Calculations on CuSnO5As (C2/c, #15) with r²SCAN yield an average atomic basin volume of copper from Bader analysis of 13.8 Å^3, an average atomic basin volume of tin from Bader analysis of 9.9 Å^3, an average atomic basin volume of arsenic from Bader analysis of 8.3 Å^3 and an average atomic basin volume of oxygen from Bader analysis of 14.7 Å^3.